DFT results

Compound  Symmetry  System  Theory  Largest eigenvalue of κ_lat (r2SCAN, phonon BTE, T = 300 K) [W/mK]  Isotopically pure average lattice thermal conductivity at 300 K (r2SCAN, BTE) [W/mK]  r2SCAN BTE 4ph share of heat-carrying phonon scattering at T = 300 K [%]  Phonon mean free path at 50% cumulative lattice thermal conductivity at 300 K (BTE, r2SCAN) [nm]  κ_L along a at 300 K (BTE, r2SCAN) [W/mK]  Lattice thermal conductivity along the b axis at 300 K (BTE, r2SCAN) [W/mK]
MgCd2Sb6  F222  temperature: 300  r2SCAN+rVV10  1.97  1.56  13.2  66.3  1.24  1.44
Cs4NbInP4  I222  temperature: 300  r2SCAN  0.95  0.53  12.1  4.1  0.34  0.28
AgGaTeS  Pna21  temperature: 300  r2SCAN  1.06  0.98  21.9  40.3  1.06  0.97
Rb3InAs2  Ibam  temperature: 300  r2SCAN+rVV10  0.87  0.73  13.0  11.3  0.71  0.62